| formula | symmetry | system | method | remark | result |
|---|---|---|---|---|---|
| tetragonal AuPd2Zn | #123 | - | r²SCAN | - | orientationally averaged unscreened plasma frequency 6.098 eV; Drude ħω_p (ab-plane component) 5.637 eV; ħω_p,c 6.927 eV; ρλ figure of merit for c-axis transport 9.826 10⁻¹⁶ Ω m² |
| orthorhombic ordered In0.5Al0.5 | #59 | - | GGA-PBEsol | - | orientationally averaged unscreened plasma frequency 9.546 eV; product of resistivity and electron mean free path, averaged over directions 6.987 10⁻¹⁶ Ω m² |
| Ti2WPt | Fm-3m | - | GGA-PBEsol | - | orientationally averaged unscreened plasma frequency 3.034 eV; product of resistivity and electron mean free path, averaged over directions 24.75 10⁻¹⁶ Ω m²; Poisson's ratio (Voigt–Reuss–Hill average) 0.302; longitudinal wave velocity of the polycrystalline aggregate 5.191 km s⁻¹; polycrystalline transverse sound velocity 2.766 km s⁻¹; Debye temperature from elastic wave velocities 372.1 K |
| tetragonal Sr2AgGa | #123 | - | r²SCAN | - | orientationally averaged unscreened plasma frequency 4.416 eV; Drude ħω_p (ab-plane component) 4.637 eV; ħω_p,c 3.937 eV; product of resistivity and electron mean free path, averaged over directions 14.79 10⁻¹⁶ Ω m²; ab-plane ρ × λ 14.77 10⁻¹⁶ Ω m²; ρλ figure of merit for c-axis transport 14.82 10⁻¹⁶ Ω m² |
| hexagonal ZrCuSi | #187 | - | GGA-PBEsol | doubtful: two programs disagree under PBEsol | orientationally averaged unscreened plasma frequency 4.323 eV; Drude ħω_p (ab-plane component) 4.250 eV |
| cubic SrAl5 | #216 | same cell size and shape as SrMg5 | r²SCAN | - | orientationally averaged unscreened plasma frequency 6.518 eV; product of resistivity and electron mean free path, averaged over directions 9.704 10⁻¹⁶ Ω m² |
| ZrNiSn | P63mc | - | GGA-PBEsol | doubtful | orientationally averaged unscreened plasma frequency 1.656 eV; ħω_p,c 1.291 eV; ρλ figure of merit for c-axis transport 70.28 10⁻¹⁶ Ω m² |
| cubic LaRu | #221 | - | GGA-PBEsol | - | orientationally averaged unscreened plasma frequency 5.926 eV; product of resistivity and electron mean free path, averaged over directions 8.919 10⁻¹⁶ Ω m²; Poisson's ratio (Voigt–Reuss–Hill average) 0.406; longitudinal wave velocity of the polycrystalline aggregate 3.794 km s⁻¹; polycrystalline transverse sound velocity 1.511 km s⁻¹; Debye temperature from elastic wave velocities 183.4 K |
| hexagonal SrAlGa4 | #191 | - | r²SCAN | - | orientationally averaged unscreened plasma frequency 6.920 eV; Drude ħω_p (ab-plane component) 7.877 eV; ħω_p,c 4.420 eV; product of resistivity and electron mean free path, averaged over directions 11.50 10⁻¹⁶ Ω m²; ab-plane ρ × λ 9.383 10⁻¹⁶ Ω m²; ρλ figure of merit for c-axis transport 20.92 10⁻¹⁶ Ω m² |
| tetragonal AlLaSn | #139 | - | r²SCAN | - | orientationally averaged unscreened plasma frequency 3.443 eV; Drude ħω_p (ab-plane component) 3.580 eV; ħω_p,c 3.151 eV; product of resistivity and electron mean free path, averaged over directions 22.13 10⁻¹⁶ Ω m²; ab-plane ρ × λ 21.97 10⁻¹⁶ Ω m²; ρλ figure of merit for c-axis transport 22.47 10⁻¹⁶ Ω m² |
| In3NAsSb | P3m1 | -1% uniaxial strain along [1-100] | r²SCAN | doubtful | orientationally averaged unscreened plasma frequency 2.050 eV |
| cubic La3YO | #221 | - | r²SCAN | - | orientationally averaged unscreened plasma frequency 4.028 eV; product of resistivity and electron mean free path, averaged over directions 15.00 10⁻¹⁶ Ω m² |
| tetragonal BaSr2CaZn | #123 | - | r²SCAN | doubtful | orientationally averaged unscreened plasma frequency 2.369 eV; product of resistivity and electron mean free path, averaged over directions 27.69 10⁻¹⁶ Ω m² |
| BaSrCd2Zn2 | P-3m1 | - | r²SCAN | - | orientationally averaged unscreened plasma frequency 4.688 eV; Drude ħω_p (ab-plane component) 5.231 eV; ħω_p,c 3.347 eV; product of resistivity and electron mean free path, averaged over directions 12.60 10⁻¹⁶ Ω m²; ab-plane ρ × λ 10.27 10⁻¹⁶ Ω m²; ρλ figure of merit for c-axis transport 23.01 10⁻¹⁶ Ω m² |
| orthorhombic NbWAu2 | #47 | same cell size and shape as NbWIr2 | GGA-PBEsol | doubtful | orientationally averaged unscreened plasma frequency 6.311 eV |
| delafossite RhPdO2 | - | - | GGA-PBEsol | doubtful: two programs disagree under PBEsol | orientationally averaged unscreened plasma frequency 3.301 eV; ρλ figure of merit for c-axis transport 2057 10⁻¹⁶ Ω m² |
| rhombohedral LaRuGe2 | #166 | - | GGA-PBEsol | doubtful | orientationally averaged unscreened plasma frequency 4.380 eV; Drude ħω_p (ab-plane component) 4.909 eV; ħω_p,c 3.059 eV |
| orthorhombic Ti2TaCu3 | #47 | same cell size and shape as Ti2TaAl3 | r²SCAN | doubtful | orientationally averaged unscreened plasma frequency 5.334 eV |
| Ag3Sn | Pmm2 | - | r²SCAN | - | orientationally averaged unscreened plasma frequency 7.258 eV; product of resistivity and electron mean free path, averaged over directions 11.41 10⁻¹⁶ Ω m² |
| MgLa3O | Pm-3m | - | r²SCAN | - | orientationally averaged unscreened plasma frequency 4.361 eV; product of resistivity and electron mean free path, averaged over directions 13.70 10⁻¹⁶ Ω m² |
| trigonal Si2CGe | #156 | biaxially strained by +1.6% in the (0001) plane | r²SCAN | doubtful | orientationally averaged unscreened plasma frequency 2.200 eV; Drude ħω_p (ab-plane component) 2.454 eV |
| BaCaSb2N2 | P-4m2 | - | r²SCAN | - | orientationally averaged unscreened plasma frequency 3.793 eV; Drude ħω_p (ab-plane component) 4.502 eV; product of resistivity and electron mean free path, averaged over directions 20.05 10⁻¹⁶ Ω m²; ab-plane ρ × λ 14.44 10⁻¹⁶ Ω m² |
| cubic ZrNbAl4 | #216 | - | GGA-PBEsol | - | orientationally averaged unscreened plasma frequency 3.846 eV; product of resistivity and electron mean free path, averaged over directions 17.67 10⁻¹⁶ Ω m²; Poisson's ratio (Voigt–Reuss–Hill average) 0.209; longitudinal wave velocity of the polycrystalline aggregate 7.287 km s⁻¹; polycrystalline transverse sound velocity 4.417 km s⁻¹; Debye temperature from elastic wave velocities 571.7 K |
| tetragonal Mg4PtCu | #97 | - | r²SCAN | - | orientationally averaged unscreened plasma frequency 6.150 eV; Drude ħω_p (ab-plane component) 6.639 eV; ħω_p,c 5.033 eV; product of resistivity and electron mean free path, averaged over directions 12.32 10⁻¹⁶ Ω m²; ab-plane ρ × λ 10.87 10⁻¹⁶ Ω m²; ρλ figure of merit for c-axis transport 16.82 10⁻¹⁶ Ω m² |